formula; system; method; remark; average reaction energy from zero to this coverage [eV]
N-covered Si(100) at 1.7 N atoms/nm², starting from the clean p(2×2) buckled-dimer surface; reaction NH3(g) → N(surface) + 3/2 H2(g), A = 1.18 nm² per surface cell; r²SCAN+rVV10; "this method missed its lab check on metals; a rebuilt layer, which a real surface needn't reach"; -0.28